Computed values

TcRb2Cl6 (space group Fm-3m), neutral chlorine vacancy, 36-site supercell, all Δμ = 0 relative to the elemental phases by PET-OMat-S (machine-learned potential) -> formation energy E_f 2.26 eV
HfGe (space group Fm-3m), neutral interstitial oxygen atom, 32-atom cell, Ge-rich growth conditions by LAK (remark: doubtful: it includes the strain energy of another functional's geometry) -> formation energy E_f -1.51 eV
Ni3HfGe2 (space group P6_3/mmc), neutral germanium on the nickel site (11-fold site), 36-site supercell, all Δμ = 0 relative to the elemental phases by DFT-r2SCAN -> formation energy E_f 1.85 eV
Mo4W3Ta4 (space group C2/m), neutral tungsten vacancy (next to 3 Mo, 3 Ta and 2 W), 44-site supercell, all Δμ = 0 relative to the elemental phases by DFT-HSE06 (remark: doubtful: it includes the strain energy of another functional's geometry) -> formation energy E_f 4.61 eV
CdK2AsH (space group P2_1/m), neutral interstitial oxygen atom, 30-site supercell, all Δμ = 0 relative to the elemental phases by MACE-MPA-0 (machine-learned potential) -> formation energy E_f -3.68 eV
ZnRh3Sr2 (space group R-3m), neutral zinc vacancy, 24-site supercell, all Δμ = 0 relative to the elemental phases by DFT-PBEsol -> formation energy E_f 2.29 eV
Bi2AlZr3Hf3 (space group P-62m), neutral aluminum on the bismuth site, 27-site supercell, all Δμ = 0 relative to the elemental phases by LAK (remark: doubtful: it includes the strain energy of another functional's geometry) -> formation energy E_f -0.19 eV
La2CaSi2 (space group P4/mbm), neutral lanthanum vacancy, 30-site supercell, all Δμ = 0 relative to the elemental phases by DFT-r2SCAN -> formation energy E_f 3.47 eV
Pd5Fe3 (space group Cmmm), neutral iron vacancy (next to 2 Fe and 10 Pd), 32-atom cell, Pd-rich growth conditions by r2SCAN+rVV10 -> formation energy E_f 1.02 eV
NbMo3S3Se5 (space group Cm), neutral Se vacancy (site 5 of 5), 24-atom cell, from the pure elements by rVV10 -> formation energy E_f 2.76 eV
HfSn2Pt2S10 (space group P3m1), neutral S-on-Pt antisite (site 2 of 2), 45-atom cell, from the pure elements by rVV10 -> formation energy E_f 2.38 eV
In2Te (space group P-3m1), neutral In-on-Te antisite, 54-atom cell, In-rich by DFT-HSE06 (remark: doubtful: it includes the strain energy of another functional's geometry) -> formation energy E_f 0.58 eV
LaAg2Al3 (space group P6/mmm), neutral Ag vacancy, 36-atom cell, from the pure elements by PET-OMAD-S (machine-learned potential) -> formation energy E_f 0.76 eV
Zn2Ag3La (space group P6/mmm), neutral lanthanum vacancy, 36-site supercell, all Δμ = 0 relative to the elemental phases by DFT-HSE06 (remark: doubtful: it includes the strain energy of another functional's geometry) -> formation energy E_f 2.47 eV
BiGaCsH (space group P3m1), neutral interstitial hydrogen, 36-site supercell, all Δμ = 0 relative to the elemental phases by PET-OMat-S (machine-learned potential) -> formation energy E_f 0.59 eV
Ti5NbIr6 (space group Immm), neutral Ir vacancy (next to 5 Ir, 2 Nb and 6 Ti), 24-atom cell, from the pure elements by DFT-PBEsol -> formation energy E_f 3.04 eV
La3PSe2 (space group P-3m1), neutral interstitial nitrogen atom, 24-site supercell, all Δμ = 0 relative to the elemental phases by revTPSS (remark: doubtful: it includes the strain energy of another functional's geometry) -> formation energy E_f -0.72 eV
Al2CuNi3 (space group P4/mmm), neutral nickel vacancy (next to 4 Al, 4 Cu and 6 Ni), 24-site supercell, all Δμ = 0 relative to the elemental phases by DFT (LDA) (remark: doubtful: it includes the strain energy of another functional's geometry) -> formation energy E_f 1.42 eV
Mg4RbSb3 (space group P4/mmm), neutral interstitial copper atom, 32-site supercell, all Δμ = 0 relative to the elemental phases by DFT-r2SCAN -> formation energy E_f 1.67 eV
Zn2HgMg2Te5 (space group Imm2), neutral zinc on the magnesium site, 30-site supercell, all Δμ = 0 relative to the elemental phases by N12 (remark: doubtful: it includes the strain energy of another functional's geometry) -> formation energy E_f 0.57 eV
CoMgF5 (space group C2/c), neutral fluorine vacancy (site 3 of 3), 28-site supercell, all Δμ = 0 relative to the elemental phases by r2SCAN+rVV10 (remark: not the ground state) -> formation energy E_f 2.99 eV
Sn2In4Au3 (space group I-4m2), neutral interstitial carbon atom, 45-site supercell, all Δμ = 0 relative to the elemental phases by SCAN+rVV10 (remark: doubtful: it includes the strain energy of another functional's geometry) -> formation energy E_f 3.83 eV
Heusler Ni2LiGe, neutral nickel on the germanium site, 32-site supercell, all Δμ = 0 relative to the elemental phases by DFT-PBEsol -> formation energy E_f 1.82 eV
GeSi2 (space group P6_3/mmc), neutral silicon vacancy (next to 4 Si), 36-atom cell, Si-rich growth conditions by optB86b-vdW (remark: doubtful: it includes the strain energy of another functional's geometry) -> formation energy E_f 2.99 eV